Relaxed structures from a DFT study of one V atom on free-standing monolayer 1H-MoTe2 with O in place of one Te of the upper face

They can include metastable forms and reference structures, such as a clean host or a free molecule. Learned potentials proposed many of the starting structures, and made any amorphous part.

A slab (Mo21OTe41V, net moment 3 μB), relaxed in r2SCAN+rVV10:
64
Lattice="15.928 3.0653 0 -10.6187 12.2614 0 0 0 18" pbc="T T F"
V 14.054 4.153 6.392
Te -10.451 12.163 7.467
Te 1.801 3.039 7.931
Te 12.274 3.018 7.907
Te -1.784 3.197 7.905
Te 3.574 12.245 7.93
Te 5.323 3.07 7.991
Te 8.819 3.07 8.001
Te 3.537 6.121 8.017
Te 7.067 6.132 8.03
Te -3.565 6.157 7.994
Te 0.017 6.168 7.964
Te 10.576 6.155 7.964
Te -5.309 9.199 7.975
Te -1.777 9.194 8.008
Te 1.777 9.202 8.005
Te 5.308 9.173 7.995
Te 8.836 9.205 8.016
Te -0.023 12.232 7.964
Te 7.07 12.232 7.964
Te -7.056 12.279 7.962
Te -3.541 12.263 8.007
Mo 14.378 3.966 9.504
Mo 1.597 0.92 9.629
Mo 5.305 13.482 9.631
Mo 0.048 4.087 9.715
Mo -7.095 10.227 9.743
Mo 1.795 13.246 9.714
Mo 5.298 1.044 9.788
Mo 3.537 4.041 9.779
Mo 7.068 4.078 9.815
Mo 10.596 4.141 9.769
Mo -1.766 7.132 9.785
Mo -5.32 7.179 9.801
Mo 1.761 7.153 9.798
Mo 5.295 7.153 9.816
Mo 8.85 7.16 9.809
Mo 12.328 7.152 9.764
Mo -3.562 10.215 9.797
Mo 0.001 10.229 9.794
Mo 3.57 10.236 9.776
Mo 7.045 10.222 9.793
Mo -1.753 13.282 9.789
O 15.918 3.07 10.515
Te -1.722 2.91 11.404
Te 12.557 3.105 11.404
Te 1.709 2.929 11.504
Te -7.212 12.282 11.508
Te 3.622 12.375 11.504
Te 6.989 12.374 11.51
Te 5.291 3.054 11.608
Te 8.882 3.068 11.588
Te -3.543 6.111 11.579
Te -0.001 6.078 11.571
Te 3.514 6.09 11.589
Te 7.075 6.132 11.607
Te 10.627 6.131 11.601
Te -5.354 9.226 11.587
Te -1.772 9.188 11.579
Te 1.788 9.218 11.581
Te 5.295 9.212 11.606
Te 8.828 9.227 11.595
Te -3.551 12.268 11.583
Te 0.048 12.288 11.571

A slab (Mo21OTe41V, net moment 3 μB), relaxed in r2SCAN+rVV10:
64
Lattice="15.928 3.0653 0 -10.6187 12.2614 0 0 0 18" pbc="T T F"
V 3.189 14.107 6.254
Te 15.921 3.063 7.622
Te 1.789 3.03 8.117
Te -1.769 3.059 8.081
Te 5.319 3.073 8.134
Te 8.839 3.075 8.141
Te 12.377 3.131 8.115
Te -3.538 6.126 8.135
Te 0.007 6.13 8.105
Te 10.592 6.161 8.122
Te -5.303 9.197 8.104
Te -1.767 9.197 8.136
Te 1.771 9.178 8.133
Te 5.317 9.161 8.123
Te 8.838 9.211 8.146
Te 3.582 12.223 8.113
Te -7.095 12.292 8.111
Te -3.547 12.271 8.138
Te -0.003 12.265 8.088
Te 7.067 12.268 8.084
Te 3.541 6.114 8.153
Te 7.077 6.13 8.162
Mo 1.598 0.918 9.839
Mo 14.362 3.997 9.766
Mo 5.324 13.508 9.766
Mo 5.295 1.044 9.925
Mo -0.002 4.073 9.878
Mo 3.548 4.056 9.932
Mo 7.079 4.079 9.949
Mo 10.611 4.131 9.922
Mo -1.752 7.137 9.92
Mo 1.757 7.138 9.932
Mo 12.386 7.119 9.908
Mo -5.309 7.171 9.926
Mo 8.85 7.169 9.946
Mo -7.091 10.223 9.875
Mo -3.554 10.218 9.922
Mo 0.013 10.242 9.915
Mo 3.567 10.189 9.919
Mo 7.039 10.242 9.915
Mo -1.747 13.282 9.921
Mo 1.769 13.286 9.878
Mo 5.304 7.152 9.95
O 0.012 0.009 10.707
Te -1.715 2.942 11.644
Te 12.523 3.095 11.627
Te 3.624 12.362 11.627
Te 6.994 12.382 11.643
Te 1.72 2.952 11.672
Te 5.302 3.054 11.746
Te 8.88 3.063 11.727
Te -3.53 6.109 11.705
Te -0.002 6.085 11.716
Te 3.52 6.102 11.732
Te 7.082 6.132 11.743
Te 10.632 6.142 11.738
Te -5.341 9.22 11.711
Te -1.763 9.198 11.703
Te 1.778 9.206 11.714
Te 5.308 9.209 11.741
Te 8.828 9.243 11.719
Te -7.189 12.273 11.669
Te -3.547 12.268 11.712
Te 0.041 12.285 11.711

A slab (Mo21OTe41V, net moment 3 μB), relaxed in r2SCAN+rVV10:
64
Lattice="15.928 3.0653 0 -10.6187 12.2614 0 0 0 18" pbc="T T F"
V 3.197 14.259 6.215
Te 0.01 0.011 7.679
Te -1.764 3.055 8.123
Te -5.302 9.194 8.142
Te 3.569 12.239 8.087
Te -7.089 12.295 8.142
Te -0.006 12.256 8.133
Te 7.064 12.263 8.121
Te 1.793 3.034 8.166
Te 5.319 3.075 8.174
Te 8.837 3.072 8.169
Te 12.396 3.111 8.204
Te -3.534 6.121 8.179
Te 0.013 6.131 8.152
Te 3.541 6.118 8.194
Te 7.075 6.134 8.204
Te 10.596 6.162 8.155
Te -1.768 9.19 8.173
Te 1.779 9.185 8.191
Te 5.309 9.173 8.171
Te 8.842 9.209 8.174
Te -3.543 12.269 8.184
Mo 14.379 4.003 9.822
Mo 5.305 13.505 9.79
Mo 1.608 0.91 9.877
Mo -0.004 4.071 9.925
Mo 10.604 4.129 9.949
Mo 12.39 7.108 9.948
Mo -7.09 10.231 9.908
Mo 1.785 13.267 9.912
Mo 5.292 1.045 9.963
Mo 3.554 4.063 9.976
Mo 7.086 4.075 9.986
Mo -1.75 7.138 9.964
Mo 1.764 7.133 9.981
Mo -5.313 7.164 9.962
Mo 5.3 7.154 9.993
Mo 8.857 7.173 9.981
Mo -3.551 10.209 9.961
Mo -0.001 10.236 9.959
Mo 3.574 10.212 9.978
Mo 7.055 10.233 9.951
Mo -1.74 13.292 9.961
O 0.018 0.004 10.751
Te -1.714 2.944 11.697
Te 1.725 2.95 11.711
Te 12.521 3.087 11.66
Te -3.532 6.104 11.741
Te -5.346 9.218 11.745
Te -7.184 12.27 11.711
Te -3.544 12.267 11.745
Te 3.631 12.371 11.68
Te 6.991 12.382 11.665
Te 5.309 3.054 11.785
Te 8.885 3.066 11.768
Te -0.001 6.085 11.762
Te 3.526 6.104 11.782
Te 7.086 6.133 11.776
Te 10.632 6.136 11.772
Te -1.769 9.194 11.752
Te 1.778 9.209 11.756
Te 5.317 9.213 11.784
Te 8.833 9.238 11.762
Te 0.045 12.281 11.75

A slab (Mo21OTe41V, net moment 3 μB), relaxed in r2SCAN+rVV10:
64
Lattice="15.928 3.0653 0 -10.6187 12.2614 0 0 0 18" pbc="T T F"
Te 5.052 15.143 6.693
Te 12.134 2.955 6.969
Te -1.692 2.993 7.145
Te 1.906 3.25 7.053
Te 0.036 6.235 7.121
Te 3.452 12.152 7.07
Te 8.785 3.052 7.246
Te -3.511 6.124 7.245
Te 10.624 6.15 7.197
Te 1.803 9.176 7.227
Te -0.089 12.174 7.16
Te 5.36 3.015 7.298
Te 3.627 6.182 7.257
Te 7.108 6.17 7.284
Te -5.294 9.237 7.301
Te -1.79 9.173 7.279
Te 5.394 9.261 7.265
Te 8.859 9.274 7.328
Te -3.612 12.227 7.324
Te 7.152 12.421 7.388
Te -7.341 12.437 7.816
Mo 0.397 1.618 8.606
Mo 13.955 3.735 8.716
Mo 0.163 4.263 8.905
Mo 1.706 13.242 8.892
Mo 5.021 13.345 8.87
Mo -3.482 4.024 8.964
Mo 3.665 4.131 9.045
Mo 10.647 4.068 8.958
Mo -1.7 7.09 9.034
Mo 1.783 7.144 9.023
Mo 0.03 10.191 9.017
Mo 3.567 10.24 9.011
Mo -1.747 13.238 9.024
Mo 7.087 4.118 9.076
Mo -5.233 7.17 9.088
Mo 5.352 7.232 9.077
Mo 8.909 7.164 9.058
Mo -3.52 10.178 9.127
Mo 7.069 10.319 9.107
Mo 5.421 1.072 9.222
Mo -6.852 10.204 9.266
O 5.027 15.222 9.76
V -8.953 12.128 10.011
Te -1.56 2.806 10.511
Te 1.868 2.798 10.635
Te 12.392 2.98 10.746
Te 8.903 3.062 10.794
Te -3.448 6.018 10.816
Te 10.717 6.089 10.791
Te 3.568 6.159 10.843
Te -1.69 9.134 10.841
Te 1.813 9.193 10.812
Te 0.036 12.236 10.788
Te 3.462 12.312 10.78
Te 6.942 12.523 10.826
Te 5.369 3.144 10.937
Te 0.069 6.091 10.862
Te 7.131 6.18 10.861
Te 8.877 9.236 10.852
Te 5.313 9.275 10.877
Te -3.39 12.238 10.923
Te -5.16 9.09 11.016
Te -6.669 12.155 11.308

A slab (Mo21OTe41V, net moment 3 μB), relaxed in r2SCAN+rVV10:
64
Lattice="15.928 3.0653 0 -10.6187 12.2614 0 0 0 18" pbc="T T F"
Te 5.24 15.238 6.962
Te 12.237 2.972 7.181
Te 3.404 12.172 7.178
Te 5.335 3.069 7.319
Te 1.848 3.213 7.296
Te 0.031 6.267 7.255
Te -5.177 9.093 7.26
Te 5.354 9.234 7.34
Te -6.977 12.212 7.317
Te -0.064 12.212 7.305
Te -1.646 2.954 7.397
Te 8.824 3.058 7.386
Te -3.467 6.072 7.367
Te 10.668 6.119 7.356
Te 3.578 6.189 7.378
Te 7.101 6.15 7.387
Te -1.74 9.182 7.364
Te 1.802 9.207 7.352
Te 8.889 9.202 7.386
Te -3.538 12.223 7.356
Te 7.066 12.345 7.406
Mo 0.371 1.736 8.981
Mo 14.023 3.698 8.995
V -8.926 11.615 9
Mo 4.948 13.307 8.995
Mo 5.376 1.082 9.143
Mo -3.472 4.024 9.147
Mo 3.652 4.124 9.148
Mo 10.681 4.057 9.128
Mo 0.127 4.385 9.118
Mo -6.787 10.114 9.114
Mo 0.032 10.225 9.144
Mo 7.088 10.241 9.149
Mo 3.577 10.272 9.127
Mo -1.764 13.234 9.145
Mo 1.716 13.242 9.077
Mo 7.053 4.092 9.165
Mo -5.226 7.132 9.158
Mo -1.708 7.133 9.157
Mo 8.908 7.135 9.166
Mo 1.756 7.194 9.156
Mo 5.334 7.227 9.166
Mo -3.525 10.159 9.152
O 5.194 15.203 9.937
Te -1.58 2.855 10.774
Te 7.004 12.456 10.773
Te 1.81 3.069 10.872
Te 8.864 3.053 10.914
Te -3.463 6.059 10.945
Te 10.694 6.092 10.945
Te 3.564 6.169 10.94
Te -1.732 9.19 10.942
Te 1.819 9.236 10.938
Te 8.88 9.218 10.935
Te -7.115 12.25 10.85
Te -3.545 12.231 10.941
Te -0.007 12.246 10.942
Te 12.392 2.969 10.969
Te 5.322 3.057 10.991
Te 0.037 6.223 11.038
Te 7.101 6.15 10.951
Te -5.213 9.122 11.027
Te 5.339 9.271 10.96
Te 3.478 12.301 10.966

A slab (Mo21OTe41V, net moment 5 μB), relaxed in r2SCAN+rVV10:
64
Lattice="15.928 3.0653 0 -10.6187 12.2614 0 0 0 18" pbc="T T F"
Te 5.245 15.246 6.962
Te 12.242 2.98 7.18
Te 3.409 12.18 7.178
Te 5.34 3.078 7.318
Te 1.854 3.22 7.298
Te 0.037 6.274 7.255
Te -5.172 9.101 7.259
Te 5.36 9.243 7.34
Te -6.97 12.22 7.317
Te -0.059 12.22 7.304
Te -1.641 2.96 7.397
Te 8.829 3.065 7.385
Te -3.461 6.079 7.366
Te 10.673 6.127 7.355
Te 3.585 6.198 7.377
Te 7.107 6.159 7.386
Te -1.734 9.19 7.364
Te 1.808 9.214 7.352
Te 8.895 9.21 7.385
Te -3.532 12.231 7.354
Te 7.071 12.352 7.404
Mo 0.376 1.743 8.982
Mo 14.027 3.705 8.994
V -8.92 11.621 8.998
Mo 4.954 13.314 8.995
Mo 5.384 1.09 9.142
Mo -3.466 4.032 9.147
Mo 3.659 4.134 9.148
Mo 10.686 4.065 9.127
Mo 0.132 4.392 9.117
Mo -6.782 10.121 9.112
Mo 0.039 10.232 9.143
Mo 7.094 10.249 9.149
Mo 3.582 10.28 9.126
Mo -1.758 13.241 9.144
Mo 1.721 13.25 9.077
Mo 7.059 4.1 9.165
Mo -5.219 7.139 9.158
Mo -1.703 7.14 9.157
Mo 8.914 7.144 9.166
Mo 1.763 7.201 9.155
Mo 5.339 7.236 9.165
Mo -3.52 10.169 9.151
O 5.198 15.21 9.938
Te -1.576 2.861 10.774
Te -7.11 12.259 10.846
Te 7.01 12.465 10.773
Te 1.816 3.077 10.872
Te 8.87 3.061 10.913
Te -3.458 6.067 10.945
Te 10.7 6.1 10.945
Te 3.57 6.178 10.941
Te -1.727 9.198 10.941
Te 1.825 9.244 10.937
Te 8.886 9.227 10.935
Te -3.539 12.239 10.941
Te -0.001 12.253 10.941
Te 12.397 2.977 10.968
Te 5.328 3.065 10.99
Te 0.043 6.231 11.038
Te 7.107 6.159 10.95
Te -5.208 9.13 11.026
Te 5.345 9.28 10.96
Te 3.483 12.309 10.966

A slab (Mo21OTe41V, net moment 3 μB), relaxed in r2SCAN+rVV10:
64
Lattice="15.928 3.0653 0 -10.6187 12.2614 0 0 0 18" pbc="T T F"
Te 1.859 3.296 7.035
Te 12.307 3.003 7.14
Te -6.948 12.21 7.066
Te 5.352 3.073 7.201
Te 8.851 3.055 7.217
Te 0.01 6.122 7.25
Te 3.604 6.228 7.212
Te 7.124 6.181 7.207
Te -1.779 9.136 7.24
Te 1.777 9.208 7.207
Te 5.339 9.271 7.249
Te -3.49 12.215 7.167
Te -0.022 12.211 7.216
Te -3.526 6.053 7.273
Te 10.658 6.122 7.281
Te -5.329 9.176 7.276
Te 8.848 9.232 7.276
Te 3.524 12.301 7.259
Te 6.992 12.361 7.268
Te 0.095 0.164 7.377
Te -1.702 2.909 7.397
Mo 2.176 1.355 8.815
Mo 10.621 4.036 9.034
Mo 7.096 4.129 8.989
Mo 3.573 4.155 8.967
Mo 1.795 7.19 9.017
Mo 5.374 7.21 9.019
Mo -3.526 10.226 9.02
Mo -0.002 10.172 9.02
Mo 3.514 10.231 9.033
Mo -7.13 10.292 9.021
Mo -5.236 13.232 8.962
Mo -1.789 13.248 9.004
Mo 1.689 13.284 9.029
Mo 13.912 3.761 9.113
Mo 0.18 4.087 9.057
Mo -5.287 7.127 9.064
Mo -1.769 7.099 9.053
Mo 12.423 7.096 9.09
Mo 8.859 7.16 9.05
Mo 7.081 10.308 9.062
Mo 5.196 13.357 9.095
V 0.242 1.164 10.17
O 4.695 14.943 10.347
Te 5.344 3.058 10.737
Te 8.805 3.046 10.794
Te 0.05 6.136 10.833
Te 7.094 6.141 10.83
Te 10.618 6.089 10.841
Te 3.598 6.185 10.79
Te -5.334 9.226 10.799
Te -1.78 9.165 10.822
Te 1.767 9.196 10.835
Te 5.318 9.246 10.827
Te 8.844 9.221 10.846
Te -3.534 12.249 10.824
Te -0.05 12.209 10.814
Te 3.453 12.25 10.848
Te -7.061 12.339 10.785
Te -1.685 2.925 10.858
Te 1.923 3.19 10.914
Te -3.521 6.087 10.871
Te 7.017 12.385 10.852
Te 12.207 2.942 10.965

A slab (Mo21OTe41V, net moment 3 μB), relaxed in r2SCAN+rVV10:
64
Lattice="15.928 3.0653 0 -10.6187 12.2614 0 0 0 18" pbc="T T F"
Te -10.585 12.235 6.98
Te 1.788 3.275 7.134
Te 3.362 12.149 7.129
Te -5.217 9.125 7.213
Te -1.728 3.021 7.329
Te 5.33 3.096 7.311
Te 12.432 3.056 7.332
Te -3.524 6.087 7.341
Te 10.641 6.111 7.324
Te -0.022 6.196 7.275
Te 3.553 6.162 7.342
Te -1.777 9.198 7.33
Te 1.746 9.191 7.327
Te 5.303 9.187 7.301
Te 8.873 9.184 7.345
Te -3.56 12.249 7.326
Te 7.02 12.219 7.341
Te -7.081 12.336 7.341
Te -0.077 12.251 7.279
Te 8.855 3.068 7.353
Te 7.101 6.148 7.355
Mo 1.558 1.403 8.97
Mo 14.392 3.948 9.025
V -8.964 11.302 8.953
Mo 4.872 13.267 8.968
Mo 5.344 1.085 9.115
Mo 3.518 4.07 9.097
Mo 7.068 4.102 9.137
Mo 10.655 4.087 9.12
Mo 0.062 4.175 9.07
Mo -1.763 7.15 9.12
Mo 8.898 7.145 9.14
Mo 12.413 7.095 9.12
Mo -5.275 7.166 9.128
Mo 1.737 7.155 9.113
Mo 5.312 7.19 9.133
Mo -6.827 10.067 9.094
Mo -3.569 10.189 9.123
Mo -0.019 10.246 9.113
Mo 7.048 10.152 9.119
Mo 3.544 10.253 9.091
Mo 1.719 13.189 9.068
Mo -1.789 13.257 9.123
O -10.535 12.204 9.902
Te -1.659 2.941 10.839
Te 12.536 3.034 10.834
Te -7.202 12.319 10.765
Te 6.969 12.336 10.766
Te 5.294 3.083 10.929
Te 8.873 3.061 10.908
Te -3.513 6.08 10.91
Te -0.012 6.15 10.928
Te 3.53 6.132 10.892
Te 7.093 6.149 10.925
Te 10.665 6.099 10.939
Te -1.768 9.198 10.91
Te 1.767 9.209 10.889
Te 5.287 9.221 10.935
Te 8.862 9.207 10.918
Te -3.57 12.252 10.919
Te -0.028 12.266 10.925
Te 1.731 3.149 10.966
Te -5.242 9.144 11.02
Te 3.442 12.257 10.964

A slab (Mo21OTe41V, net moment 3 μB), relaxed in r2SCAN+rVV10:
64
Lattice="15.928 3.0653 0 -10.6187 12.2614 0 0 0 18" pbc="T T F"
Te 12.285 3.01 7.103
Te -1.766 3.227 7.084
Te 3.444 12.187 7.098
Te 7.214 12.176 7.09
Te 7.064 6.107 7.244
Te 10.641 6.127 7.244
Te -3.536 6.203 7.201
Te 8.899 9.146 7.196
Te -1.77 9.219 7.25
Te -0.043 12.245 7.244
Te 5.272 3.051 7.304
Te 8.822 3.074 7.259
Te 0.007 6.139 7.287
Te 3.518 6.1 7.265
Te -5.304 9.226 7.277
Te 1.77 9.177 7.257
Te 5.317 9.182 7.26
Te -7.175 12.292 7.348
Te -3.573 12.277 7.271
Te 1.742 2.977 7.351
Te 5.184 15.255 7.518
Mo 13.834 4.327 8.863
Mo 5.343 12.883 8.863
Mo 10.661 4.05 9.014
Mo -3.507 4.176 8.991
Mo -5.305 7.135 9.027
Mo 5.3 7.123 9.044
Mo 8.849 7.138 9.023
Mo -1.794 7.185 9.045
Mo 7.17 10.188 8.991
Mo 3.528 10.268 9.017
Mo 1.746 13.258 9.005
Mo -0.04 4.068 9.063
Mo 3.504 4.093 9.098
Mo 7.066 4.091 9.067
Mo 1.787 7.158 9.071
Mo -7.118 10.203 9.059
Mo -3.522 10.24 9.065
Mo 0.006 10.221 9.051
Mo -5.328 13.262 9.098
Mo -1.779 13.29 9.054
Mo 1.731 1.003 9.249
V 4.535 14.881 10.14
Te -1.814 3.086 10.832
Te 8.872 3.084 10.835
Te -0.02 6.142 10.836
Te 7.086 6.139 10.847
Te 10.661 6.135 10.775
Te -3.545 6.153 10.844
Te -5.314 9.183 10.825
Te 1.795 9.22 10.843
Te 5.338 9.216 10.777
Te 8.871 9.167 10.832
Te 7.073 12.206 10.824
Te 0.002 12.268 10.838
O 0.544 0.318 10.856
Te 12.451 3.036 10.857
Te 1.731 3.112 10.916
Te 5.298 3.066 10.873
Te 3.545 6.149 10.879
Te -1.761 9.21 10.859
Te -7.062 12.211 10.915
Te -3.526 12.267 10.874
Te 3.551 12.324 10.866

A slab (Mo21OTe41V, net moment 1 μB), relaxed in r2SCAN+rVV10:
64
Lattice="15.928 3.0653 0 -10.6187 12.2614 0 0 0 18" pbc="T T F"
Te -0.008 0.069 6.693
Te -1.803 3.088 6.994
Te 1.785 3.073 6.993
Te 5.326 3.06 7.045
Te 12.412 3.065 7.015
Te -0.018 6.139 7.015
Te 5.323 9.135 7.045
Te -5.35 9.188 7.046
Te 1.758 9.17 7.028
Te -7.101 12.265 7.006
Te 0.003 12.258 7.044
Te 8.875 3.055 7.077
Te -3.57 6.137 7.061
Te 3.542 6.117 7.059
Te 7.095 6.107 7.082
Te 10.615 6.117 7.062
Te -1.783 9.201 7.064
Te 8.834 9.172 7.071
Te 3.57 12.219 7.078
Te 6.984 12.226 7.097
Te -3.556 12.257 7.06
Mo 1.632 0.98 8.708
Mo 14.3 4.063 8.705
Mo 5.256 13.62 8.73
Mo 5.266 1.026 8.835
Mo -0.008 4.072 8.781
Mo 3.537 4.054 8.83
Mo 10.683 4.074 8.843
Mo -1.776 7.137 8.838
Mo 1.74 7.134 8.835
Mo 12.387 7.141 8.843
Mo 3.549 10.084 8.837
Mo -7.123 10.24 8.818
Mo -3.578 10.211 8.848
Mo 0.017 10.22 8.846
Mo 1.771 13.296 8.829
Mo 7.088 4.059 8.866
Mo 5.31 7.118 8.868
Mo 8.87 7.135 8.876
Mo -5.342 7.157 8.862
Mo 7.048 10.128 8.873
Mo -1.769 13.262 8.855
O 0.003 0.14 9.724
Te -1.722 2.996 10.577
Te 1.718 2.981 10.567
Te 5.294 3.045 10.647
Te 8.898 3.049 10.643
Te -3.547 6.125 10.638
Te -0.016 6.086 10.62
Te 3.509 6.088 10.632
Te -5.371 9.216 10.638
Te -1.781 9.193 10.625
Te 3.53 12.212 10.585
Te -7.217 12.283 10.583
Te -3.578 12.259 10.635
Te 0.014 12.266 10.642
Te 6.946 12.37 10.571
Te 12.601 3.057 10.653
Te 7.09 6.1 10.661
Te 10.652 6.106 10.659
Te 5.3 9.134 10.686
Te 1.752 9.156 10.652
Te 8.844 9.186 10.68
V 4.796 14.46 11.307

A slab (Mo21OTe41V, net moment 3 μB), relaxed in r2SCAN+rVV10:
64
Lattice="15.928 3.0653 0 -10.6187 12.2614 0 0 0 18" pbc="T T F"
Te -6.608 12.006 6.73
Te 0.019 0.026 7.21
Te 12.317 3.03 7.314
Te -5.231 9.065 7.32
Te -3.427 12.239 7.348
Te 7.014 12.23 7.32
Te 5.316 3.107 7.368
Te 8.87 3.063 7.414
Te -3.496 6.061 7.433
Te 0.006 6.134 7.423
Te 7.088 6.13 7.418
Te 10.649 6.118 7.439
Te -1.736 9.151 7.406
Te 1.781 9.181 7.424
Te 5.298 9.178 7.39
Te 8.868 9.155 7.409
Te 0.013 12.225 7.389
Te 3.528 12.262 7.382
Te 3.523 6.126 7.462
Te -1.717 2.995 7.596
Te 1.78 3.024 7.574
V 2.378 0.527 8.427
Mo -7.063 10.214 8.976
Mo -5.319 13.257 9.034
Mo -3.544 10.196 9.14
Mo 5.277 13.388 9.11
Mo 14.053 3.794 9.184
Mo 7.086 4.067 9.193
Mo 10.655 4.06 9.217
Mo -5.28 7.11 9.199
Mo -1.76 7.134 9.236
Mo 8.856 7.121 9.222
Mo 5.32 7.169 9.215
Mo 0.011 10.209 9.209
Mo 3.555 10.236 9.198
Mo 7.073 10.221 9.159
Mo -1.734 13.267 9.195
Mo 1.752 13.292 9.18
Mo 3.611 4.081 9.258
Mo 0.078 4.234 9.328
Mo 12.37 7.131 9.268
Mo 1.741 7.168 9.253
Mo 0.677 1.408 9.704
O 4.978 15.163 10.258
Te -7.271 12.32 10.769
Te -5.375 9.231 10.899
Te -3.599 12.254 10.909
Te 7.079 12.359 10.854
Te -1.721 2.899 10.959
Te 5.349 2.965 10.959
Te 8.853 3.046 10.994
Te -3.539 6.119 11.043
Te 7.077 6.107 11.005
Te 10.614 6.099 11.042
Te 3.566 6.164 11.021
Te -1.803 9.217 10.985
Te 1.792 9.235 11.018
Te 5.331 9.23 10.992
Te 8.837 9.206 10.982
Te 0.008 12.248 11.003
Te 3.586 12.329 10.958
Te 12.355 2.988 11.08
Te -0.021 6.23 11.12
Te 1.807 3.279 11.27
